FeNiGe4 [Cmmm] was studied in DFT-PBEsol, where its density of states within about 0.4 eV of the Fermi energy equals 0.377 states/eV per atom, its spin polarization ratio near the Fermi energy equals 7.10 % and its highest spin moment of any atom equals 0.856 Bohr magnetons.
Ag$_2$ZnCoTeO$_6$ [C2] was studied in MACE-MPA-0 (machine-learned potential), where its compression modulus equals 69 GPa.
When As2Te3 (C2/m) is measured, the band gap is 1.0 eV (298 K). When As2Te3 (monoclinic, P21/c) is measured, the hole mass is 0.5 m_e (density-of-states). β-As2Te3 [R-3m] was studied in HISS+SOC, where its computed min. direct gap equals 0.412 eV and its directionally averaged hole effective mass (harmonic mean) equals 0.098 m₀.
NiSb7Te6 [P1] (middle pair) was studied in DFT-r2SCAN (remark: doubtful: it includes the strain energy of another functional's geometry), where its E$_{int}$ of the pair (< 0 for attraction) equals -0.571 eV.